Relaxed structures from a DFT study of these cases:
- a 2-atom Nb cluster on bare wurtzite ZnO(10-10)
- a single Nb adatom on bare wurtzite ZnO(10-10)
- a 3-atom Nb cluster on bare wurtzite ZnO(10-10)
- a 4-atom Nb cluster on bare wurtzite ZnO(10-10)
- a 5-atom Nb cluster on bare wurtzite ZnO(10-10)
- a 6-atom Nb cluster on bare wurtzite ZnO(10-10)

They can include metastable forms and reference structures, such as a clean host or a free molecule. Learned potentials proposed many of the starting structures, and made any amorphous part.

A slab (Nb4O64Zn64, net moment 1.1 μB), relaxed in r2SCAN+rVV10 with the first 64 atoms held:
132
Lattice="12.9027 0 0 0 10.3924 0 0 0 27.8" pbc="T T F"
O 1.607 1.972 2
O 4.833 1.972 2
O 8.059 1.972 2
O 11.284 1.972 2
O 1.607 7.168 2
O 4.833 7.168 2
O 8.059 7.168 2
O 11.284 7.168 2
Zn 1.607 0.163 2.344
Zn 4.833 0.163 2.344
Zn 8.059 0.163 2.344
Zn 11.284 0.163 2.344
Zn 1.607 5.359 2.344
Zn 4.833 5.359 2.344
Zn 8.059 5.359 2.344
Zn 11.284 5.359 2.344
Zn 3.22 2.578 2.815
Zn 6.446 2.578 2.815
Zn 9.671 2.578 2.815
Zn 12.897 2.578 2.815
Zn 3.22 7.774 2.815
Zn 6.446 7.774 2.815
Zn 9.671 7.774 2.815
Zn 12.897 7.774 2.815
O 3.22 4.541 2.964
O 6.446 4.541 2.964
O 9.671 4.541 2.964
O 12.897 4.541 2.964
O 3.22 9.737 2.964
O 6.446 9.737 2.964
O 9.671 9.737 2.964
O 12.897 9.737 2.964
O 3.22 1.941 4.765
O 6.446 1.941 4.765
O 9.671 1.941 4.765
O 12.897 1.941 4.765
O 3.22 7.137 4.765
O 6.446 7.137 4.765
O 9.671 7.137 4.765
O 12.897 7.137 4.765
Zn 3.22 5.179 4.878
Zn 6.446 5.179 4.878
Zn 9.671 5.179 4.878
Zn 12.897 5.179 4.878
Zn 3.22 10.376 4.878
Zn 6.446 10.376 4.878
Zn 9.671 10.376 4.878
Zn 12.897 10.376 4.878
Zn 1.607 2.556 5.675
Zn 4.833 2.556 5.675
Zn 8.059 2.556 5.675
Zn 11.284 2.556 5.675
Zn 1.607 7.752 5.675
Zn 4.833 7.752 5.675
Zn 8.059 7.752 5.675
Zn 11.284 7.752 5.675
O 1.607 4.53 5.758
O 4.833 4.53 5.758
O 8.059 4.53 5.758
O 11.284 4.53 5.758
O 1.607 9.726 5.758
O 4.833 9.726 5.758
O 8.059 9.726 5.758
O 11.284 9.726 5.758
O 8.046 1.924 7.532
O 11.298 1.924 7.532
O 1.608 1.918 7.556
O 4.832 1.919 7.556
Zn 8.022 5.191 7.606
Zn 11.321 5.192 7.606
O 1.605 7.118 7.581
O 4.837 7.118 7.581
O 8.057 7.16 7.577
O 11.287 7.16 7.577
Zn 1.604 10.337 7.642
Zn 4.836 10.337 7.642
Zn 8.059 10.352 7.627
Zn 11.284 10.352 7.627
Zn 1.608 5.136 7.658
Zn 4.833 5.136 7.658
Zn 9.672 2.677 8.315
Zn 6.451 2.616 8.393
Zn 12.892 2.617 8.393
Zn 3.221 7.777 8.45
Zn 3.22 2.534 8.455
O 9.672 4.637 8.504
Zn 0.001 7.737 8.483
Zn 6.439 7.737 8.484
Zn 9.671 7.756 8.463
O 3.22 4.503 8.581
O 6.471 4.57 8.623
O 12.873 4.571 8.623
O 3.22 9.738 8.595
O 6.467 9.706 8.59
O 9.672 9.723 8.608
O 12.876 9.706 8.591
O 9.672 2.072 10.127
O 0.089 1.927 10.255
O 6.351 1.926 10.254
Zn 9.672 0.16 10.377
O 3.219 1.903 10.398
Zn 9.673 5.158 10.381
O 3.221 7.118 10.37
O 6.522 7.118 10.443
O 12.821 7.12 10.443
O 9.671 7.168 10.436
Zn 3.221 5.157 10.509
Zn 0.095 10.378 10.451
Zn 6.346 10.377 10.45
Zn 6.558 5.119 10.592
Zn 12.786 5.121 10.592
Zn 3.22 10.325 10.56
Zn 1.634 2.792 10.984
Zn 4.804 2.791 10.98
Zn 1.595 7.87 11.016
Zn 4.847 7.871 11.018
Zn 8.076 8.019 11.048
Zn 11.265 8.022 11.042
Zn 7.935 2.449 11.158
Zn 11.409 2.452 11.159
O 1.57 4.6 11.341
O 4.871 4.598 11.341
O 1.594 9.69 11.385
O 4.846 9.691 11.385
O 8.196 4.428 11.473
O 11.149 4.431 11.474
O 8.071 9.881 11.473
O 11.272 9.882 11.477
Nb 9.67 3.341 12.785
Nb 8.472 0.707 13.177
Nb 10.864 0.712 13.178
Nb 9.666 2.256 14.966

A slab (Nb4O64Zn64, net moment 1.8 μB), relaxed in r2SCAN+rVV10 with the first 64 atoms held:
132
Lattice="12.9027 0 0 0 10.3924 0 0 0 27.8" pbc="T T F"
O 1.607 1.972 2
O 4.833 1.972 2
O 8.059 1.972 2
O 11.284 1.972 2
O 1.607 7.168 2
O 4.833 7.168 2
O 8.059 7.168 2
O 11.284 7.168 2
Zn 1.607 0.163 2.344
Zn 4.833 0.163 2.344
Zn 8.059 0.163 2.344
Zn 11.284 0.163 2.344
Zn 1.607 5.359 2.344
Zn 4.833 5.359 2.344
Zn 8.059 5.359 2.344
Zn 11.284 5.359 2.344
Zn 3.22 2.578 2.815
Zn 6.446 2.578 2.815
Zn 9.671 2.578 2.815
Zn 12.897 2.578 2.815
Zn 3.22 7.774 2.815
Zn 6.446 7.774 2.815
Zn 9.671 7.774 2.815
Zn 12.897 7.774 2.815
O 3.22 4.541 2.964
O 6.446 4.541 2.964
O 9.671 4.541 2.964
O 12.897 4.541 2.964
O 3.22 9.737 2.964
O 6.446 9.737 2.964
O 9.671 9.737 2.964
O 12.897 9.737 2.964
O 3.22 1.941 4.765
O 6.446 1.941 4.765
O 9.671 1.941 4.765
O 12.897 1.941 4.765
O 3.22 7.137 4.765
O 6.446 7.137 4.765
O 9.671 7.137 4.765
O 12.897 7.137 4.765
Zn 3.22 5.179 4.878
Zn 6.446 5.179 4.878
Zn 9.671 5.179 4.878
Zn 12.897 5.179 4.878
Zn 3.22 10.376 4.878
Zn 6.446 10.376 4.878
Zn 9.671 10.376 4.878
Zn 12.897 10.376 4.878
Zn 1.607 2.556 5.675
Zn 4.833 2.556 5.675
Zn 8.059 2.556 5.675
Zn 11.284 2.556 5.675
Zn 1.607 7.752 5.675
Zn 4.833 7.752 5.675
Zn 8.059 7.752 5.675
Zn 11.284 7.752 5.675
O 1.607 4.53 5.758
O 4.833 4.53 5.758
O 8.059 4.53 5.758
O 11.284 4.53 5.758
O 1.607 9.726 5.758
O 4.833 9.726 5.758
O 8.059 9.726 5.758
O 11.284 9.726 5.758
O 1.62 1.921 7.529
O 11.267 1.923 7.528
O 4.835 1.916 7.555
O 8.054 1.916 7.554
Zn 1.644 5.191 7.606
Zn 11.25 5.192 7.606
O 4.83 7.115 7.579
O 8.063 7.117 7.581
O 1.609 7.158 7.576
O 11.284 7.159 7.577
Zn 1.605 10.35 7.63
Zn 4.828 10.334 7.645
Zn 8.063 10.335 7.644
Zn 11.287 10.351 7.63
Zn 4.831 5.134 7.66
Zn 8.058 5.136 7.659
Zn 12.895 2.673 8.306
Zn 3.215 2.612 8.39
Zn 9.672 2.617 8.386
Zn 6.445 2.534 8.455
O 12.898 4.634 8.508
Zn 3.228 7.736 8.482
Zn 9.666 7.737 8.483
Zn 6.446 7.773 8.45
Zn 12.898 7.76 8.463
O 6.445 4.502 8.581
O 3.192 4.565 8.626
O 9.698 4.571 8.624
O 3.197 9.704 8.593
O 6.447 9.734 8.592
O 9.695 9.705 8.594
O 12.897 9.724 8.617
O 12.889 2.056 10.111
O 9.571 1.926 10.246
O 3.305 1.92 10.251
Zn 0.008 0.149 10.399
O 6.445 1.901 10.396
Zn 12.898 5.176 10.377
O 3.151 7.109 10.437
O 6.446 7.113 10.371
O 9.752 7.121 10.444
O 12.894 7.178 10.438
Zn 6.442 5.152 10.512
Zn 3.306 10.369 10.462
Zn 9.574 10.378 10.456
Zn 3.108 5.116 10.597
Zn 9.785 5.124 10.592
Zn 6.447 10.322 10.556
Zn 4.855 2.778 10.982
Zn 8.028 2.791 10.983
Zn 4.821 7.872 11.016
Zn 8.071 7.868 11.015
Zn 1.6 8.015 11.042
Zn 11.3 8.038 11.042
Zn 1.721 2.466 11.136
Zn 11.159 2.464 11.128
O 4.793 4.585 11.342
O 8.099 4.598 11.339
O 4.821 9.692 11.38
O 8.072 9.688 11.382
O 1.457 4.447 11.494
O 11.431 4.435 11.479
O 1.599 9.864 11.503
O 11.293 9.894 11.5
Nb 12.892 3.337 12.771
Nb 1.17 0.771 13.179
Nb 11.68 0.768 13.176
Nb 0 2.22 15.046

A slab (Nb4O64Zn64, net moment 1.2 μB), relaxed in r2SCAN+rVV10 with the first 64 atoms held:
132
Lattice="12.9027 0 0 0 10.3924 0 0 0 27.8" pbc="T T F"
O 1.607 1.972 2
O 4.833 1.972 2
O 8.059 1.972 2
O 11.284 1.972 2
O 1.607 7.168 2
O 4.833 7.168 2
O 8.059 7.168 2
O 11.284 7.168 2
Zn 1.607 0.163 2.344
Zn 4.833 0.163 2.344
Zn 8.059 0.163 2.344
Zn 11.284 0.163 2.344
Zn 1.607 5.359 2.344
Zn 4.833 5.359 2.344
Zn 8.059 5.359 2.344
Zn 11.284 5.359 2.344
Zn 3.22 2.578 2.815
Zn 6.446 2.578 2.815
Zn 9.671 2.578 2.815
Zn 12.897 2.578 2.815
Zn 3.22 7.774 2.815
Zn 6.446 7.774 2.815
Zn 9.671 7.774 2.815
Zn 12.897 7.774 2.815
O 3.22 4.541 2.964
O 6.446 4.541 2.964
O 9.671 4.541 2.964
O 12.897 4.541 2.964
O 3.22 9.737 2.964
O 6.446 9.737 2.964
O 9.671 9.737 2.964
O 12.897 9.737 2.964
O 3.22 1.941 4.765
O 6.446 1.941 4.765
O 9.671 1.941 4.765
O 12.897 1.941 4.765
O 3.22 7.137 4.765
O 6.446 7.137 4.765
O 9.671 7.137 4.765
O 12.897 7.137 4.765
Zn 3.22 5.179 4.878
Zn 6.446 5.179 4.878
Zn 9.671 5.179 4.878
Zn 12.897 5.179 4.878
Zn 3.22 10.376 4.878
Zn 6.446 10.376 4.878
Zn 9.671 10.376 4.878
Zn 12.897 10.376 4.878
Zn 1.607 2.556 5.675
Zn 4.833 2.556 5.675
Zn 8.059 2.556 5.675
Zn 11.284 2.556 5.675
Zn 1.607 7.752 5.675
Zn 4.833 7.752 5.675
Zn 8.059 7.752 5.675
Zn 11.284 7.752 5.675
O 1.607 4.53 5.758
O 4.833 4.53 5.758
O 8.059 4.53 5.758
O 11.284 4.53 5.758
O 1.607 9.726 5.758
O 4.833 9.726 5.758
O 8.059 9.726 5.758
O 11.284 9.726 5.758
O 4.782 7.1 7.543
O 8.054 7.106 7.524
Zn 4.835 0.013 7.612
Zn 8.068 0.027 7.586
O 11.312 1.932 7.584
O 4.865 1.983 7.611
O 8.03 1.982 7.555
Zn 4.813 5.13 7.629
Zn 8.066 5.148 7.612
Zn 11.31 5.146 7.638
O 1.586 7.099 7.56
O 11.307 7.121 7.55
Zn 1.547 10.39 7.609
Zn 11.3 10.355 7.63
O 1.627 1.969 7.662
Zn 1.623 5.112 7.651
Zn 6.421 7.771 8.288
Zn 9.686 2.616 8.406
Zn 9.663 7.727 8.392
Zn 3.187 7.787 8.404
Zn 6.475 2.656 8.491
Zn 12.898 7.721 8.483
O 9.661 9.704 8.522
O 3.202 9.757 8.493
O 6.459 9.756 8.491
Zn 3.274 2.55 8.578
Zn 12.87 2.586 8.587
O 0.005 4.545 8.586
O 3.25 4.518 8.64
O 6.451 4.624 8.635
O 9.661 4.559 8.563
O 12.88 9.711 8.632
O 9.371 1.834 10.141
O 9.744 7.162 10.253
O 3.099 7.273 10.33
O 6.47 7.502 10.252
O 6.416 2.218 10.441
Zn 6.499 5.456 10.389
O 12.892 7.034 10.421
Zn 6.869 9.528 10.376
Zn 9.373 10.067 10.375
Zn 3.032 10.212 10.363
Zn 12.888 0.091 10.474
O 12.878 2.021 10.531
Zn 9.729 5.165 10.451
Zn 3.187 5.267 10.484
O 3.481 1.786 10.578
Zn 0.005 5 10.558
Zn 1.753 2.617 11.045
Zn 11.295 7.817 11.026
Zn 1.492 7.968 11.064
Zn 4.784 7.636 11.157
O 11.25 4.449 11.319
O 1.695 4.457 11.334
O 4.758 9.773 11.325
O 11.284 9.705 11.418
O 1.516 9.79 11.425
O 4.87 5.526 11.527
O 8.078 5.532 11.525
Nb 5.325 1.262 11.563
Zn 8.281 7.54 11.609
Zn 11.159 2.608 11.713
Nb 8.393 1.782 11.758
Zn 5.013 3.845 12.411
Zn 8.033 4.162 12.843
Nb 7.897 9.973 12.769
Nb 10.374 0.206 12.9
O 6.512 1.08 13.037

A slab (Nb4O64Zn64, net moment 1.2 μB), relaxed in PBEsol with the first 64 atoms held:
132
Lattice="12.9027 0 0 0 10.3924 0 0 0 27.8" pbc="T T F"
O 1.607 1.972 2
O 4.833 1.972 2
O 8.059 1.972 2
O 11.284 1.972 2
O 1.607 7.168 2
O 4.833 7.168 2
O 8.059 7.168 2
O 11.284 7.168 2
Zn 1.607 0.163 2.344
Zn 4.833 0.163 2.344
Zn 8.059 0.163 2.344
Zn 11.284 0.163 2.344
Zn 1.607 5.359 2.344
Zn 4.833 5.359 2.344
Zn 8.059 5.359 2.344
Zn 11.284 5.359 2.344
Zn 3.22 2.578 2.815
Zn 6.446 2.578 2.815
Zn 9.671 2.578 2.815
Zn 12.897 2.578 2.815
Zn 3.22 7.774 2.815
Zn 6.446 7.774 2.815
Zn 9.671 7.774 2.815
Zn 12.897 7.774 2.815
O 3.22 4.541 2.964
O 6.446 4.541 2.964
O 9.671 4.541 2.964
O 12.897 4.541 2.964
O 3.22 9.737 2.964
O 6.446 9.737 2.964
O 9.671 9.737 2.964
O 12.897 9.737 2.964
O 3.22 1.941 4.765
O 6.446 1.941 4.765
O 9.671 1.941 4.765
O 12.897 1.941 4.765
O 3.22 7.137 4.765
O 6.446 7.137 4.765
O 9.671 7.137 4.765
O 12.897 7.137 4.765
Zn 3.22 5.179 4.878
Zn 6.446 5.179 4.878
Zn 9.671 5.179 4.878
Zn 12.897 5.179 4.878
Zn 3.22 10.376 4.878
Zn 6.446 10.376 4.878
Zn 9.671 10.376 4.878
Zn 12.897 10.376 4.878
Zn 1.607 2.556 5.675
Zn 4.833 2.556 5.675
Zn 8.059 2.556 5.675
Zn 11.284 2.556 5.675
Zn 1.607 7.752 5.675
Zn 4.833 7.752 5.675
Zn 8.059 7.752 5.675
Zn 11.284 7.752 5.675
O 1.607 4.53 5.758
O 4.833 4.53 5.758
O 8.059 4.53 5.758
O 11.284 4.53 5.758
O 1.607 9.726 5.758
O 4.833 9.726 5.758
O 8.059 9.726 5.758
O 11.284 9.726 5.758
O 1.639 1.954 7.555
O 4.804 1.957 7.61
O 8.084 1.957 7.608
O 11.252 1.955 7.556
Zn 1.666 5.186 7.589
Zn 11.225 5.186 7.588
O 1.633 7.146 7.567
O 4.814 7.139 7.613
O 8.092 7.144 7.617
O 11.255 7.145 7.562
Zn 1.664 10.387 7.59
Zn 4.85 10.365 7.635
Zn 8.036 10.365 7.632
Zn 11.227 10.387 7.592
Zn 4.834 5.154 7.657
Zn 8.057 5.16 7.655
Zn 12.897 2.581 8.408
O 12.897 4.547 8.416
Zn 12.891 7.803 8.38
O 12.899 9.748 8.406
Zn 3.182 2.601 8.541
Zn 6.445 2.574 8.479
Zn 9.705 2.608 8.535
Zn 3.197 7.766 8.546
Zn 6.453 7.778 8.477
O 6.447 4.544 8.603
O 3.199 4.575 8.646
O 9.691 4.581 8.644
Zn 9.71 7.764 8.573
O 3.226 9.739 8.58
O 6.443 9.75 8.606
O 9.659 9.738 8.568
Zn 12.883 5.265 10.146
Zn 12.9 0.067 10.178
O -0.001 1.994 10.234
O 12.876 7.175 10.247
Zn 3.331 0.015 10.432
Zn 9.539 0.028 10.41
O 6.444 1.94 10.437
O 6.46 7.147 10.429
O 3.143 1.981 10.474
O 9.738 1.992 10.464
Zn 3.196 5.186 10.549
Zn 6.445 5.171 10.548
Zn 9.69 5.203 10.545
O 3.09 7.167 10.522
O 9.839 7.174 10.547
Zn 6.443 10.347 10.567
Zn 4.811 2.77 11.013
Zn 8.073 2.78 11.01
Zn 4.801 7.916 11.013
Zn 8.127 7.913 11.021
O 1.572 9.823 11.235
O 11.299 9.859 11.182
O 4.8 4.589 11.384
O 8.092 4.597 11.386
Zn 1.429 7.802 11.363
O 4.816 9.737 11.402
O 8.07 9.739 11.399
Zn 11.357 2.242 11.548
O 11.421 4.612 11.471
O 1.46 4.675 11.501
Zn 11.496 7.787 11.518
Zn 1.528 2.196 11.566
Nb 12.896 4.224 12.638
Nb 1.099 10.16 13.138
Nb 11.643 10.179 13.084
Nb 0.009 2.038 13.787

A slab (Nb4O64Zn64, net moment 1.1 μB), relaxed in rev-vdW-DF2 with the first 64 atoms held:
132
Lattice="12.9027 0 0 0 10.3924 0 0 0 27.8" pbc="T T F"
O 1.607 1.972 2
O 4.833 1.972 2
O 8.059 1.972 2
O 11.284 1.972 2
O 1.607 7.168 2
O 4.833 7.168 2
O 8.059 7.168 2
O 11.284 7.168 2
Zn 1.607 0.163 2.344
Zn 4.833 0.163 2.344
Zn 8.059 0.163 2.344
Zn 11.284 0.163 2.344
Zn 1.607 5.359 2.344
Zn 4.833 5.359 2.344
Zn 8.059 5.359 2.344
Zn 11.284 5.359 2.344
Zn 3.22 2.578 2.815
Zn 6.446 2.578 2.815
Zn 9.671 2.578 2.815
Zn 12.897 2.578 2.815
Zn 3.22 7.774 2.815
Zn 6.446 7.774 2.815
Zn 9.671 7.774 2.815
Zn 12.897 7.774 2.815
O 3.22 4.541 2.964
O 6.446 4.541 2.964
O 9.671 4.541 2.964
O 12.897 4.541 2.964
O 3.22 9.737 2.964
O 6.446 9.737 2.964
O 9.671 9.737 2.964
O 12.897 9.737 2.964
O 3.22 1.941 4.765
O 6.446 1.941 4.765
O 9.671 1.941 4.765
O 12.897 1.941 4.765
O 3.22 7.137 4.765
O 6.446 7.137 4.765
O 9.671 7.137 4.765
O 12.897 7.137 4.765
Zn 3.22 5.179 4.878
Zn 6.446 5.179 4.878
Zn 9.671 5.179 4.878
Zn 12.897 5.179 4.878
Zn 3.22 10.376 4.878
Zn 6.446 10.376 4.878
Zn 9.671 10.376 4.878
Zn 12.897 10.376 4.878
Zn 1.607 2.556 5.675
Zn 4.833 2.556 5.675
Zn 8.059 2.556 5.675
Zn 11.284 2.556 5.675
Zn 1.607 7.752 5.675
Zn 4.833 7.752 5.675
Zn 8.059 7.752 5.675
Zn 11.284 7.752 5.675
O 1.607 4.53 5.758
O 4.833 4.53 5.758
O 8.059 4.53 5.758
O 11.284 4.53 5.758
O 1.607 9.726 5.758
O 4.833 9.726 5.758
O 8.059 9.726 5.758
O 11.284 9.726 5.758
O 1.637 1.956 7.576
O 4.806 1.957 7.632
O 8.083 1.957 7.631
O 11.254 1.957 7.577
Zn 1.668 5.171 7.613
Zn 11.223 5.171 7.612
O 1.633 7.143 7.585
O 4.814 7.14 7.634
O 8.09 7.144 7.638
O 11.256 7.142 7.581
Zn 1.666 10.377 7.612
Zn 11.225 10.377 7.613
Zn 4.837 5.145 7.684
Zn 8.054 5.15 7.682
Zn 4.851 10.354 7.663
Zn 8.035 10.353 7.66
Zn 12.892 7.783 8.445
Zn 6.445 2.559 8.544
Zn 12.897 2.559 8.479
O 12.897 4.54 8.47
Zn 6.452 7.764 8.541
O 12.898 9.742 8.452
Zn 3.183 2.584 8.601
Zn 9.705 2.591 8.596
Zn 3.195 7.749 8.605
Zn 9.71 7.746 8.627
O 3.224 9.737 8.637
O 9.662 9.735 8.626
O 6.447 4.544 8.666
O 3.2 4.572 8.701
O 9.69 4.578 8.699
O 6.443 9.75 8.67
Zn 12.9 0.037 10.241
Zn 12.885 5.25 10.213
O 0 1.98 10.321
O 12.877 7.173 10.329
Zn 9.556 0.003 10.488
O 6.444 1.938 10.517
O 3.138 1.974 10.549
O 9.745 1.984 10.54
O 6.458 7.144 10.509
Zn 3.317 10.383 10.509
Zn 3.205 5.171 10.622
Zn 6.446 5.155 10.635
Zn 9.682 5.186 10.619
O 3.09 7.163 10.593
O 9.834 7.169 10.614
Zn 6.443 10.335 10.656
Zn 4.805 2.736 11.171
Zn 8.08 2.745 11.168
Zn 4.799 7.893 11.169
Zn 8.125 7.893 11.174
O 11.318 9.856 11.315
O 1.555 9.816 11.358
O 4.799 4.578 11.505
O 8.093 4.584 11.507
Zn 1.429 7.758 11.512
O 4.806 9.738 11.52
O 8.08 9.74 11.517
O 11.423 4.62 11.578
O 1.461 4.683 11.608
Zn 11.488 7.743 11.649
Zn 1.527 2.195 11.683
Zn 11.361 2.228 11.668
Nb 12.895 4.248 12.761
Nb 11.643 10.161 13.234
Nb 1.121 10.15 13.28
Nb 0.012 2.033 13.936

A slab (Nb4O64Zn64, net moment 2 μB), relaxed in PBEsol with the first 64 atoms held:
132
Lattice="12.9027 0 0 0 10.3924 0 0 0 27.8" pbc="T T F"
O 1.607 1.972 2
O 4.833 1.972 2
O 8.059 1.972 2
O 11.284 1.972 2
O 1.607 7.168 2
O 4.833 7.168 2
O 8.059 7.168 2
O 11.284 7.168 2
Zn 1.607 0.163 2.344
Zn 4.833 0.163 2.344
Zn 8.059 0.163 2.344
Zn 11.284 0.163 2.344
Zn 1.607 5.359 2.344
Zn 4.833 5.359 2.344
Zn 8.059 5.359 2.344
Zn 11.284 5.359 2.344
Zn 3.22 2.578 2.815
Zn 6.446 2.578 2.815
Zn 9.671 2.578 2.815
Zn 12.897 2.578 2.815
Zn 3.22 7.774 2.815
Zn 6.446 7.774 2.815
Zn 9.671 7.774 2.815
Zn 12.897 7.774 2.815
O 3.22 4.541 2.964
O 6.446 4.541 2.964
O 9.671 4.541 2.964
O 12.897 4.541 2.964
O 3.22 9.737 2.964
O 6.446 9.737 2.964
O 9.671 9.737 2.964
O 12.897 9.737 2.964
O 3.22 1.941 4.765
O 6.446 1.941 4.765
O 9.671 1.941 4.765
O 12.897 1.941 4.765
O 3.22 7.137 4.765
O 6.446 7.137 4.765
O 9.671 7.137 4.765
O 12.897 7.137 4.765
Zn 3.22 5.179 4.878
Zn 6.446 5.179 4.878
Zn 9.671 5.179 4.878
Zn 12.897 5.179 4.878
Zn 3.22 10.376 4.878
Zn 6.446 10.376 4.878
Zn 9.671 10.376 4.878
Zn 12.897 10.376 4.878
Zn 1.607 2.556 5.675
Zn 4.833 2.556 5.675
Zn 8.059 2.556 5.675
Zn 11.284 2.556 5.675
Zn 1.607 7.752 5.675
Zn 4.833 7.752 5.675
Zn 8.059 7.752 5.675
Zn 11.284 7.752 5.675
O 1.607 4.53 5.758
O 4.833 4.53 5.758
O 8.059 4.53 5.758
O 11.284 4.53 5.758
O 1.607 9.726 5.758
O 4.833 9.726 5.758
O 8.059 9.726 5.758
O 11.284 9.726 5.758
O 4.839 1.907 7.545
O 8.053 1.907 7.545
O 1.587 1.935 7.562
O 11.304 1.935 7.562
Zn 1.637 5.203 7.598
Zn 11.254 5.203 7.598
O 4.832 7.111 7.585
O 8.059 7.112 7.585
O 1.594 7.173 7.589
O 11.297 7.173 7.589
Zn 4.835 10.326 7.644
Zn 8.056 10.326 7.644
Zn 1.602 10.359 7.631
Zn 11.289 10.359 7.631
Zn 4.842 5.133 7.655
Zn 8.049 5.133 7.655
Zn 6.446 2.519 8.448
Zn 3.217 2.619 8.356
Zn 9.674 2.619 8.355
Zn 12.897 2.674 8.431
O 12.897 4.638 8.51
Zn 3.227 7.73 8.483
Zn 9.664 7.731 8.483
Zn 6.446 7.768 8.464
Zn 12.897 7.812 8.482
O 6.446 4.49 8.607
O 3.192 4.568 8.621
O 9.699 4.568 8.621
O 3.195 9.699 8.597
O 6.446 9.729 8.619
O 9.696 9.699 8.597
O 12.897 9.787 8.684
O 3.436 1.881 10.192
O 9.456 1.881 10.191
O 12.896 2.199 10.318
Zn 12.897 5.204 10.348
Zn 12.898 0.256 10.448
O 6.446 1.86 10.394
O 6.446 7.102 10.392
Zn 6.446 5.154 10.53
O 3.147 7.105 10.458
O 9.745 7.105 10.458
O 12.897 7.174 10.467
Zn 3.359 10.332 10.454
Zn 9.531 10.333 10.453
Zn 3.13 5.121 10.56
Zn 9.762 5.121 10.56
Zn 6.446 10.289 10.59
Zn 4.923 2.814 10.979
Zn 7.969 2.816 10.978
Zn 4.822 7.862 11.037
Zn 8.069 7.86 11.037
Zn 1.599 8.046 11.017
Zn 11.292 8.046 11.017
Zn 2.038 2.397 11.282
Zn 10.855 2.397 11.28
O 4.785 4.601 11.39
O 8.106 4.603 11.39
O 1.467 4.391 11.484
O 11.425 4.391 11.484
O 4.825 9.672 11.453
O 8.066 9.671 11.453
O 1.595 9.884 11.547
O 11.297 9.885 11.548
Nb 12.897 3.229 12.398
Nb 1.193 0.732 13.167
Nb 11.696 0.731 13.166
Nb 0 2.287 14.853

A slab (Nb4O64Zn64, net moment 2 μB), relaxed in rev-vdW-DF2 with the first 64 atoms held:
132
Lattice="12.9027 0 0 0 10.3924 0 0 0 27.8" pbc="T T F"
O 1.607 1.972 2
O 4.833 1.972 2
O 8.059 1.972 2
O 11.284 1.972 2
O 1.607 7.168 2
O 4.833 7.168 2
O 8.059 7.168 2
O 11.284 7.168 2
Zn 1.607 0.163 2.344
Zn 4.833 0.163 2.344
Zn 8.059 0.163 2.344
Zn 11.284 0.163 2.344
Zn 1.607 5.359 2.344
Zn 4.833 5.359 2.344
Zn 8.059 5.359 2.344
Zn 11.284 5.359 2.344
Zn 3.22 2.578 2.815
Zn 6.446 2.578 2.815
Zn 9.671 2.578 2.815
Zn 12.897 2.578 2.815
Zn 3.22 7.774 2.815
Zn 6.446 7.774 2.815
Zn 9.671 7.774 2.815
Zn 12.897 7.774 2.815
O 3.22 4.541 2.964
O 6.446 4.541 2.964
O 9.671 4.541 2.964
O 12.897 4.541 2.964
O 3.22 9.737 2.964
O 6.446 9.737 2.964
O 9.671 9.737 2.964
O 12.897 9.737 2.964
O 3.22 1.941 4.765
O 6.446 1.941 4.765
O 9.671 1.941 4.765
O 12.897 1.941 4.765
O 3.22 7.137 4.765
O 6.446 7.137 4.765
O 9.671 7.137 4.765
O 12.897 7.137 4.765
Zn 3.22 5.179 4.878
Zn 6.446 5.179 4.878
Zn 9.671 5.179 4.878
Zn 12.897 5.179 4.878
Zn 3.22 10.376 4.878
Zn 6.446 10.376 4.878
Zn 9.671 10.376 4.878
Zn 12.897 10.376 4.878
Zn 1.607 2.556 5.675
Zn 4.833 2.556 5.675
Zn 8.059 2.556 5.675
Zn 11.284 2.556 5.675
Zn 1.607 7.752 5.675
Zn 4.833 7.752 5.675
Zn 8.059 7.752 5.675
Zn 11.284 7.752 5.675
O 1.607 4.53 5.758
O 4.833 4.53 5.758
O 8.059 4.53 5.758
O 11.284 4.53 5.758
O 1.607 9.726 5.758
O 4.833 9.726 5.758
O 8.059 9.726 5.758
O 11.284 9.726 5.758
O 1.618 1.928 7.561
O 4.842 1.914 7.576
O 8.05 1.915 7.576
O 11.274 1.928 7.561
Zn 1.641 5.183 7.633
Zn 11.25 5.183 7.633
O 4.83 7.119 7.609
O 8.062 7.119 7.609
O 1.605 7.162 7.605
O 11.287 7.162 7.605
Zn 4.837 5.129 7.687
Zn 8.054 5.129 7.687
Zn 1.612 10.342 7.653
Zn 4.837 10.32 7.672
Zn 8.055 10.32 7.672
Zn 11.28 10.342 7.653
Zn 3.226 2.606 8.441
Zn 9.665 2.606 8.441
Zn 12.897 2.655 8.396
Zn 6.446 2.519 8.527
Zn 6.446 7.756 8.53
Zn 12.897 7.752 8.541
O 12.897 4.631 8.583
Zn 3.224 7.715 8.556
Zn 9.667 7.715 8.557
O 6.446 4.502 8.66
O 3.192 4.572 8.696
O 9.699 4.571 8.697
O 3.2 9.701 8.657
O 6.446 9.733 8.677
O 9.692 9.701 8.657
O 12.897 9.736 8.677
O 12.896 2.078 10.246
O 3.347 1.903 10.316
O 9.545 1.901 10.317
Zn 12.894 0.14 10.466
O 6.445 1.885 10.487
Zn 12.897 5.179 10.457
O 3.142 7.117 10.544
O 6.446 7.106 10.474
O 9.749 7.117 10.546
O 12.897 7.181 10.546
Zn 3.339 10.338 10.532
Zn 9.555 10.337 10.533
Zn 6.446 5.136 10.612
Zn 3.123 5.117 10.678
Zn 9.769 5.116 10.679
Zn 6.446 10.298 10.669
Zn 4.872 2.77 11.139
Zn 8.021 2.767 11.138
Zn 1.786 2.421 11.246
Zn 11.104 2.42 11.249
Zn 4.824 7.85 11.19
Zn 8.067 7.851 11.191
Zn 1.595 8.021 11.221
Zn 11.297 8.02 11.223
O 4.79 4.588 11.501
O 8.101 4.586 11.501
O 1.459 4.422 11.629
O 11.433 4.42 11.628
O 4.816 9.689 11.552
O 8.075 9.69 11.552
O 1.58 9.913 11.663
O 11.311 9.912 11.665
Nb 12.898 3.337 12.79
Nb 1.195 0.772 13.318
Nb 11.7 0.773 13.321
Nb 12.893 2.331 15.127
